DFT results

Formula; Symmetry; System; Functional; Remark; Isotropic part of the surface stress tensor (positive for tension) [N/m]
Sc5Ge3; P63/mcm; (10-11) surface, ending in half a plane of Sc over Ge, Sc, ScGe, Sc, Ge, 2 Sc and Ge; r2SCAN; -; 0.9
orthorhombic ScNiRu; Imma, orthorhombic; (011) surface plane, top layer half a layer of Ru, then Sc; r2SCAN; -; 3.1
rhombohedral TlAgO₂; R-3m, rhombohedral; (10-11) surface plane, top layer half a layer of Tl, then O; r2SCAN; -; -0.4
monoclinic Ba₂Ti₃O₈; C2/m, monoclinic; (100) surface plane, top layer Ba, then O; r2SCAN; -; 0.4
tetragonal CaB₄; P4/mbm, tetragonal; (100) surface plane, top layer Ca, then B; r2SCAN; -; -0.4
V2S3; P21/m; (10-1) surface, ending in S over S and V; r2SCAN; -; 0.8
Zn(BF4)2; C2/c; (100) surface, ending in F over F and BF; r2SCAN+rVV10; -; 0.1
hexagonal DyRh₃B₂; P6/mmm, hexagonal; (11-21) surface plane, top layer half a layer of Rh, then DyRh₂B₂; r2SCAN; -; 2.4
orthorhombic Nb₂P₅; Pnma, orthorhombic; (100) surface plane, top layer P, then P; r2SCAN; -; 2.9
ScRhGe; Pnma; (100) surface, ending in Sc over Rh; r2SCAN; -; 0.1
tetragonal HfNiZn₅; P4/mmm, tetragonal; (001) surface plane, top layer half a layer of Ni, then 2 Zn; r2SCAN; -; 0.1
Sr2V3O8; C2/m; (100) surface, ending in Sr over 4 O; r2SCAN+U; The ionisation energy lies outside the usual range, so it may be wrong; -0.2